Simulation summary

Compound  Space group  Case  Method  Result
TaPdGe$_{2}$  P4/nmm, tetragonal  -  r2SCAN+SOC  electronic density of states near the Fermi level (within about 0.2 eV) 0.494 states/eV per atom
TiSnTe$_{4}$  P3m1, trigonal  (0001) biaxial strain, ε = -0.75%  rVV10  electronic density of states near the Fermi level (within about 0.2 eV) 0.670 states/eV per atom; energy relative to the unstrained structure 0.534 meV atom⁻¹; average in-plane stress (tensile positive) -0.459 GPa
YRuGe$_{3}$  I4mm, tetragonal  -  DFT-r2SCAN  electronic density of states near the Fermi level (within about 0.2 eV) 0.345 states/eV per atom
TaNb4Mo  Cmmm  -2% uniaxial strain along [100]  r2SCAN+SOC  electronic density of states near the Fermi level (within about 0.2 eV) 1.156 states/eV per atom